Calculated properties

Formula  Space group  Case  Functional  Remark  Result
Ga8As5SeSb2  P1  close pair  MS1  doubtful: it includes the strain energy of another functional's geometry  pair interaction energy E_int (negative values indicate attraction) 0.187 eV
ordered Cd0.6Hg0.4Se0.2Te0.8  No. 160  -  HSE06 hybrid DFT  -  calculated largest eigenvalue gap in the neighborhood of the Fermi level 0.468 eV; calculated gap between the highest occupied and lowest unoccupied levels 0.468 eV
Cs1 H3 Mg1  No. 166  substitutional oxygen on the hydrogen site (site 1 of 2), 3.7% O  revTPSS  -  total spin moment m_s of the cell 0.997 μB; largest single-site spin moment (m_max) 0.328 μB
In8 Zn1  No. 139  (100) face, 9.9 Å film  DFT-LDA  -  E_vac − E_F 4.05 eV
Y1 Zn2 Zr1  No. 225  substitutional scandium on the yttrium site, 1 in 8  HSE06 hybrid DFT  doubtful: it includes the strain energy of another functional's geometry  substitution energy -0.16 eV
Ag3 Au1 In8  No. 221  (111) face, 7.6 Å film  optB88-vdW  doubtful: it includes the strain energy of another functional's geometry  surface energy 0.57 J m-2
powellite (calcium molybdate)  -  substitutional lutetium on the molybdenum site, 1 in 8  DFT (PBEsol)  -  total spin moment m_s of the cell 3 μB; largest single-site spin moment (m_max) 0.491 μB
ScInAl2N4  P3m1  -  HSEsol  -  calculated largest eigenvalue gap in the neighborhood of the Fermi level 2.804 eV; calculated gap between the highest occupied and lowest unoccupied levels 2.804 eV
Bi1 Ca2 I1  No. 166  neutral iodine-site vacancy, 28-atom cell, from the pure elements  r2SCAN meta-GGA  -  formation enthalpy 3.94 eV
As1 At1 Sr2  No. 166  -  DFT (PBEsol)  -  average volume per atom 36.0 Å3/atom
Ni1 Si1 Zr1  No. 44  (100) face, 9.8 Å film  DFT-LDA  -  E_vac − E_F 4.49 eV
Al1 Cu1 Rh2  No. 123  substitutional mercury on the aluminum site, 1 in 8  r2SCAN meta-GGA  -  DOS within ~0.4 eV of E_F 0.840 states/eV per atom
Ba1 Ca1 Co2 O5  No. 123  -  N12  -  DOS within ~0.4 eV of E_F 0.789 states/eV per atom; DOS spin polarization near E_F -63.33 %; largest single-site spin moment (m_max) 0.969 μB
hcp iron  -  substitutional aluminum impurity, 1 in 36  v2-sregTM  doubtful  DOS within ~0.4 eV of E_F 0.902 states/eV per atom; DOS spin polarization near E_F 0.04 %; largest single-site spin moment (m_max) 2.011 μB
Al2 B1 In1 N4  No. 111  substitutional scandium on the indium site, 1 in 8  r2SCAN meta-GGA  -  lattice parameter along the a axis 4.379 angstrom; c lattice constant 4.267 angstrom; average distance from the dopant site to its 4 nearest neighbors 2.026 angstrom; per-atom volume change ΔV/V_0 -0.180 %
Sn4 Ti6 Zr1  No. 12  -  r2SCAN meta-GGA  -  lattice parameter along the a axis 9.875 angstrom; lattice parameter b 5.702 angstrom; c lattice constant 8.205 angstrom